We ran DFT (r2SCAN) on interstitial C in Pd4Au3 in Immm and found that its binding energy of one added C atom is -1.21 eV, its volume that one added C atom takes up is 9.2 Å³ and its change of the cell's net moment with one C atom added is 0.00 μB.
We ran DFT (r2SCAN) on C at an interstitial site (Cᵢ) in tetragonal Zr₃Pd₁₂Zn in #123 and found that its binding energy of one added C atom is -2.00 eV, its volume that one added C atom takes up is 8.3 Å³ and its change of the cell's net moment with one C atom added is 0.00 μB.
We ran r2SCAN+rVV10 on C at an interstitial site (Cᵢ) in cubic ordered In₀.₁₂₅Ga₀.₈₇₅Sb in #216 and found that its binding energy of one added C atom is -4.44 eV, its volume that one added C atom takes up is 24.0 Å³ and its change of the cell's net moment with one C atom added is 0.00 μB.
When C at an interstitial site (Cᵢ) in cubic Co₇NiSi₁₆ in #225 is calculated with DFT (PBEsol) (remark: with one Co atom pushed out of its site), the binding energy of one added C atom is -2.92 eV and the volume that one added C atom takes up is 6.5 Å³.
When interstitial C in ε-Ag3Sn in Pmmn is calculated with DFT (r2SCAN), the binding energy of one added C atom is -4.09 eV, the volume that one added C atom takes up is 10.5 Å³ and the change of the cell's net moment with one C atom added is 0.00 μB.
We ran DFT (r2SCAN) on C at an interstitial site (Cᵢ) in orthorhombic LaAu₂In₄ in #62 and found that its binding energy of one added C atom is -2.62 eV, its volume that one added C atom takes up is 19.5 Å³ and its change of the cell's net moment with one C atom added is 0.00 μB.
We ran DFT (r2SCAN) on C at an interstitial site (Cᵢ) in tetragonal Hf₂TiN₃ in #139 and found that its binding energy of one added C atom is -3.23 eV, its volume that one added C atom takes up is 9.7 Å³ and its change of the cell's net moment with one C atom added is 0.00 μB.
When C at an interstitial site (Cᵢ) in cubic lutetium sesquioxide is calculated with DFT (r2SCAN), the binding energy of one added C atom is -5.35 eV, the volume that one added C atom takes up is 8.7 Å³ and the change of the cell's net moment with one C atom added is 2 μB.
We ran DFT (r2SCAN) on interstitial C in Sc3Ge4 in Cmcm and found that its binding energy of one added C atom is -1.75 eV, its volume that one added C atom takes up is 5.3 Å³ and its change of the cell's net moment with one C atom added is 0.00 μB.
We ran DFT (r2SCAN) on interstitial C in PbZr2O2 in I4/mmm and found that its binding energy of one added C atom is -0.87 eV, its volume that one added C atom takes up is 12.3 Å³ and its change of the cell's net moment with one C atom added is 0.64 μB.
We ran DFT (r2SCAN) on interstitial C in BaAu2Zn3 in C2/m and found that its binding energy of one added C atom is -2.71 eV, its volume that one added C atom takes up is 4.3 Å³ and its change of the cell's net moment with one C atom added is 0.00 μB.
When C at an interstitial site (Cᵢ) in tetragonal TaPd₆Cd in #123 is calculated with DFT (r2SCAN), the binding energy of one added C atom is -1.52 eV, the volume that one added C atom takes up is 7.8 Å³ and the change of the cell's net moment with one C atom added is 0.00 μB.
We ran r2SCAN+rVV10 on interstitial C in CdBeTe2 in Pna21 and found that its binding energy of one added C atom is -4.60 eV, its volume that one added C atom takes up is 19.0 Å³ and its change of the cell's net moment with one C atom added is 0.00 μB.
When C at an interstitial site (Cᵢ) in monoclinic Sr₂Pd₆Ge in #12 is calculated with DFT (r2SCAN), the binding energy of one added C atom is -1.52 eV, the volume that one added C atom takes up is 13.3 Å³ and the change of the cell's net moment with one C atom added is 0.00 μB.
When a native C interstitial (Cᵢ) in α-niobium hemicarbide in #62 is calculated with DFT (r2SCAN), the binding energy of one added C atom is 0.79 eV, the volume that one added C atom takes up is 3.6 Å³ and the change of the cell's net moment with one C atom added is 0.00 μB.
We ran DFT (r2SCAN) on interstitial C in LaMgGeSi in I41/amd and found that its binding energy of one added C atom is -1.58 eV, its volume that one added C atom takes up is 10.7 Å³ and its change of the cell's net moment with one C atom added is 0.00 μB.